First-principles data

Task: estimate the revTPSS result for HfZr3O8 (#1) (remark: doubtful: it includes the strain energy of another functional's geometry).
Answer: enthalpy of mixing ΔH_mix from the Pca21 end members HfO2 and ZrO2 0.411 meV atom⁻¹